Computed values

crystal & space group & system & method & remark & result \\
\hline
TaVRh₆ & P4/mmm, #123 & Ti(Ta) defect, 1 out of 4 & TM & doubtful: it includes the strain energy of another functional's geometry & substitution energy -0.3 eV \\
ScTlGeCl₆ (11-20) & P312, #149 & 6.7 Å thick & HSE06 & - & theoretical direct gap E_g,dir 4.683 eV \\
La6GeBi2Te3 & C2/m & neutral Ge-on-Te antisite (site 2 of 2), 36-atom cell & optPBE-vdW & - & density of states N(E) averaged over approximately E_F ± 0.4 eV 0.372 states/eV per atom \\
ordered Ga₀.₂Al₀.₈N & I-4, #82 & - & TASK & - & theoretical band-gap energy 4.7 eV \\
HfZrPt₂GaBi & I-4, #82 & - & WC & doubtful: it includes the strain energy of another functional's geometry & ΔH_f -0.9 eV atom⁻¹ \\
RhCuSe4 & P2/m & Zn substituting for Cu, 1 in 4 & WC & - & density of states N(E) averaged over approximately E_F ± 0.4 eV 0.330 states/eV per atom \\
CsRb₂Ag₃P₂ & R-3m, #166 & - & HSE06 & - & theoretical band-gap energy 2.1 eV \\
W2S3Te & - & Se substituting for S (site 2 of 3) in a sheet, 4.17% Se & HISS & doubtful & electron affinity 4.2 eV \\
Ti₅In (010) & Amm2, #38 & 5.9 Å thick & r²SCAN+D3(BJ) & doubtful: the cells may differ in a second way, such as a distortion that only some of them made, so their differences needn't come from the stated change & density of states N(E) averaged over approximately E_F ± 0.2 eV 1.435 states/eV per atom \\
Hf₃Mn₂Fe & P4/mmm, #123 & - & PBEsol & - & v_t (polycrystal) 2.442 km/s; θ_D from elastic constants 328.8 K \\
BaPb₂S₃ & P-3m1, #164 & - & mBJ & - & theoretical largest E_g near the Fermi energy 2.055 eV; theoretical occupied-unoccupied gap 2.055 eV \\
PbSi₂C₃ & P3m1, #156 & P(Si) defect (site 1 of 4), 1 out of 12 & PBEsol & - & substitution energy 1.6 eV \\